r²SCAN run on ScGa₃S₆ (P-31c, trigonal) finished: volume = 29.0 Å³/atom
r²SCAN run on MgNbO3 (R3c) finished: volume = 11.1 Å³/atom
optB86b-vdW run on CsCu₄S₃ (P4/mmm, tetragonal) finished: volume = 18.6 Å³/atom
r²SCAN run on Pd₃Si₂ (P2₁/m, monoclinic) finished: volume = 14.5 Å³/atom